Simulation summary

According to rev-vdW-DF2, an ordered monolayer of the aminosilane C15H35NSi (O-H* + R-SiMe2(NMe2) → O-SiMe2R* + HNMe2, R = undecyl) on hydroxylated (0001) surface of α-Al2O3 with a bridging OH coverage of 15.3 per nm² (Γ = 3.41 molecules nm⁻², 2/cell) (remark: this kind of calculation missed its lab check) has a monolayer thickness (top atom of the uncoated surface to top atom of the molecules, excluding H) of 11.2 Å. According to rev-vdW-DF2, an ordered monolayer of the alcohol C18H38O (R-OH → RO* + ½ H2, R = octadecyl) on unmodified copper (111) (Γ = 5.21 molecules nm⁻², 2/cell) (remark: this kind of calculation missed its lab check) has a monolayer thickness (top atom of the uncoated surface to top atom of the molecules, excluding H) of 21.3 Å.